First-principles data

* AsSe₂ [C2]: r²SCAN+rVV10 4s-projected electron count per As site in the occupied bands 1.8, VBM-referenced center of mass of the occupied As 4s partial DOS -10.39 eV, 4p-projected electron count per As site in the occupied bands 2.8, 4p-projected electron count per Se site in the occupied bands 4.2, VBM-referenced center of mass of the occupied Se 4p partial DOS -2.89 eV
* HfPt₄Zn₂Zr [P4/mmm]: DFT (r2SCAN) 3d-projected electron count per Zn site in the occupied bands 9.9, Zn 3d-band center vs. EF (occupied states) -8.09 eV
* AlPtTb [Pnma]: DFT (r2SCAN) 5d-projected electron count per Tb site in the occupied bands 2.1, Tb 5d-band center vs. EF (occupied states) -2.89 eV, 5d-projected electron count per Pt site in the occupied bands 9.0, Pt 5d-band center vs. EF (occupied states) -4.02 eV, 3p-projected electron count per Al site in the occupied bands 2.2, Al 3p-band center vs. EF (occupied states) -3.14 eV
* Bi₂Ca₂OSr₂ [I4/mmm]: r²SCAN+rVV10 6s-projected electron count per Bi site in the occupied bands 1.8, VBM-referenced center of mass of the occupied Bi 6s partial DOS -9.97 eV, 6p-projected electron count per Bi site in the occupied bands 5.0, VBM-referenced center of mass of the occupied Bi 6p partial DOS -1.38 eV, 2p-projected electron count per O site in the occupied bands 5.4, VBM-referenced center of mass of the occupied O 2p partial DOS -3.60 eV